Simulation summary

| compound | space group | method | density of states within about 0.2 eV of the Fermi level [states/eV per atom] |
|---|---|---|---|
| In4PSb3 | P3m1 | DFT (r2SCAN) | 0.035 |